Simulation summary

According to GW (G0W0@r²SCAN), N-site P (P(N)) (site 5 of 6) in Zn3Al2Zr3N8 (No. 8) (substituted fraction x = 1/16) has a calculated largest spacing between adjacent energy levels near the Fermi level of 2.182 eV and a calculated E_gap (HOMO-LUMO) of 2.182 eV.

At the AM05 level, a neutral Cu interstitial in NaO (P63/mmc) (32-atom cell) shows a calculated largest spacing between adjacent energy levels near the Fermi level of 1.472 eV and a calculated E_gap (HOMO-LUMO) of 0.000 eV.

At the HSE level, Br-site I (I(Br)) (4-fold site) in CsBr3 (No. 62) (substituted fraction x = 1/24) shows a calculated largest spacing between adjacent energy levels near the Fermi level of 3.373 eV and a calculated E_gap (HOMO-LUMO) of 3.373 eV.

At the DD-r²SCANH level, wolframite-type MgWO4 (P2/c) shows a calculated largest spacing between adjacent energy levels near the Fermi level of 5.973 eV and a calculated E_gap (HOMO-LUMO) of 5.973 eV. Experimentally, it has a band gap of 4.06 eV (wolframite, direct, optical absorption).

According to HSE, Mo-site Sn (Sn(Mo)) in ZnMoO4 (No. 13) (substituted fraction x = 1/4) has a calculated largest spacing between adjacent energy levels near the Fermi level of 2.029 eV, a calculated E_gap (HOMO-LUMO) of 2.029 eV, a total spin magnetic moment of the cell of 2 μ_B and a maximum local spin moment of 0.848 μ_B. Experiment gives undoped ZnMoO4 (wolframite, P2/c) a band gap of 3.22 eV.

According to r²SCAN+D3(BJ), Si-site Sn (Sn(Si)) in InSiTe3 (No. 162) (substituted fraction x = 1/6) has a calculated largest spacing between adjacent energy levels near the Fermi level of 0.702 eV and a calculated E_gap (HOMO-LUMO) of 0.702 eV.

At the HSE level, N substituting for O (5-fold site) in MgLa2TiO6 (C2/m) (1 in 18) shows a calculated largest spacing between adjacent energy levels near the Fermi level of 1.984 eV, a calculated E_gap (HOMO-LUMO) of 1.921 eV, a total spin magnetic moment of the cell of 1 μ_B and a maximum local spin moment of 0.677 μ_B.

At the DFT-LDA level, Ge-site Ag (Ag(Ge)) in alpha-GeTe (substituted fraction x = 1/16) shows a calculated largest spacing between adjacent energy levels near the Fermi level of 0.308 eV and a calculated E_gap (HOMO-LUMO) of 0.000 eV. Experimentally, undoped GeTe (R3m) has an optical gap of 0.8 eV (crystalline, approximate absorption edge, probably Burstein-shifted above the true gap).